Computed values

Hf4CN3 (space group Amm2) / HSE06 / calculated electronic band gap: 0.00 eV